First-principles data

crystal  space group  system  functional  calculated band gap E_g [eV]  expt.
SnK2BrI3  Immm, No. 71  -  DD-r²SCANH+SOC  1.4  -
Be2Li2PSb  P4mm, No. 99  -  HSE06  1.2  -
RuAsP  Pmn21, No. 31  +3% biaxial strain in the (001) plane  HSE06  0.8  unstrained RuAsP (phase not stated): optical gap 0.8 eV (298 K, approximate, sintered powder, diffuse reflectance)
AsOF  P-1, No. 2  at 2 GPa  HSE06+D3  4.8  -
gallium niobate  C2/m, No. 12  +4.5% biaxial strain in the (010) plane, other dimensions held  PBEsol  3.6  -
A15 Nb3Si  Pm-3n  -  optB88-vdW  0.0  band gap 0 eV (A15, a metal, no gap)
Ru6WNbSi4  I4/mmm, No. 139  +1% uniaxial strain along [001], other dimensions held  r²SCAN  0.0  -
Be4Te3O  P-43m, No. 215  -  HSE06  0.6  -
MoNaCl6  R-3, No. 148  +2% uniaxial strain along [0001]  SCAN  0.0  -
NbCu2  I4/mmm  -  WC  0.0  -
Mn3PtB2  Fmm2, No. 42  -  PBEsol+DMFT  0.0  -
YbNa2Cl4  I4/mmm, No. 139  -  HSE06  2.0  -